Ga3SeS2 in C2/m, monoclinic, biaxially strained by -0.8% in the (010) plane; r2SCAN+rVV10; electron effective mass: 0.34 m_e
YScAl2O6 in P21/c, monoclinic; MACE-MPA-0 (machine-learned potential); shear modulus (Hill average): 45.66 GPa; Young's modulus (Hill average): 120.6 GPa
Al2PAs in P-4m2, tetragonal, biaxially strained by -2.4% in the (001) plane; GGA-PBE; strain normal to the (001) plane: 2.242 %
Sc2InGaO6 in R32, rhombohedral, R32 atomic arrangement with 100% mixed pairs; GGA-PBE; energy relative to the R3 order: 22.53 meV/atom
xenotime YPO4 in I41/amd, on the lattice of LuPO4; GGA-PBEsol; static dielectric constant: 9 [experiment: unstrained YPO4 (xenotime, I41/amd): static permittivity = 8.1 (natural mineral)]
TiSi3O8 in C2, monoclinic; MACE-MPA-0 (machine-learned potential); formation energy: -3.0 eV/atom
Hf2W5N7 in C2/m, monoclinic, keeping the Hf2Nb5N7 lattice; GGA-PBE; mean distance to the nearest neighbour: 2.199 Å; mean distance from the W site to its 6 nearest neighbours: 2.236 Å
GaAl2Sb2As in P3m1, +3% biaxial strain in the (10-10) plane; GW (G0W0@PBEsol) (remark: doubtful: the step to a band edge, which was taken from another method's bands, may not hold here); calculated band gap: 0.0 eV
orthorhombic ZnGeN2 in Pna21, +3% biaxial strain in the (001) plane; GGA-PBEsol; longest distance from Ge to its first shell of neighbours: 1.908 Å; strain normal to the (001) plane: -1.523 %
NaZnAs in P4/nmm; GW (G0W0@PBE); calculated smallest direct gap: 1.078 eV
TaRe2S5Se, sheet; r²SCAN; density of states within about 0.2 eV of the Fermi level: 0.352 states/eV per atom
CoAgCu6 in P4/mmm, tetragonal; SevenNet-0 (machine-learned potential); lowest optical phonon at the zone centre (negative if imaginary): 92.97 cm⁻¹
AlTaO4 in Pbcn, +2% uniaxial strain along [010], other dimensions held; HSE06@PBE; calculated band gap: 5.2 eV
Ti3Hf in P63/mmc, hexagonal; LAK (remark: doubtful: it includes the strain energy of another functional's geometry); formation energy: 0.0 eV/atom
PbSi3Ge4 in Amm2, orthorhombic; GGA-PBE (remark: without LO-TO splitting); highest zone-center phonon: 372 cm-1
PbSe (lead monoselenide), nanosheet, uniaxially strained in-plane by +1%, normal to a shortest lattice vector, remaining dimensions unchanged; DFT-LDA (remark: doubtful); hole mass (harmonic mean over directions): 0.117 m_e